HSE06 ΔSCF on r²SCAN+rVV10 geometries gives a surface Zn atom (bonded to 4 O, and to N of the adsorbate; 0.7 Å below the adsorbate-free surface's top heavy atom) beside the adsorbed product of the step O-H* + Sn(NMe2)4 → O-Sn(NMe2)3* + HNMe2 on hydroxylated (0001) surface of wurtzite ZnO with 5.6 bridging OH groups per nm² (0.92 nm⁻² coverage) (remark: its lab check passed, but had no case like this; the slab has an unscreened polarization field; the slab's own field lowers the top's lines by roughly 0.2 eV against the substrate's; the product may have lower forms) a Zn 2p3/2 CLS relative to the substrate component of 0.14 eV.
PBEsol ΔSCF on r²SCAN+rVV10 geometries gives a surface Zn atom (bonded to 3 O, and to Cl of the adsorbate; 1.8 Å below the adsorbate-free surface's top heavy atom) beside intact adsorbed SiH2Cl2 on bare amorphous InGaZnO4 (coverage 0.86 per nm²) (remark: its lab check passed, but had no case like this; one small patch, and a learned potential made the glass; at best metastable, as a reacted form is lower) a Zn 2p3/2 CLS relative to the substrate component of 0.68 eV.
r²SCAN ΔSCF on r²SCAN+rVV10 geometries gives a Zn atom (in C2H5Zn; bonded to C, and to 3 Mo of the surface) of the adsorbed product of the step ZnEt2 → ZnEt* + Et* on bare Mo(110) (coverage 0.89 per nm²) (remark: not checked against measurements; the product may have lower forms) a core-level Zn 2p3/2 binding-energy shift (relative to Zn bonded to 2 C in gaseous ZnEt2, after adding the adsorbate-free surface's work function) of -2.83 eV, an initial-state part of the Zn 2p3/2 shift (relative to Zn bonded to 2 C in gaseous ZnEt2, after adding the adsorbate-free surface's work function) of 0.56 eV and a final-state (screening) part of the Zn 2p3/2 shift (relative to Zn bonded to 2 C in gaseous ZnEt2, after adding the adsorbate-free surface's work function) of -3.39 eV.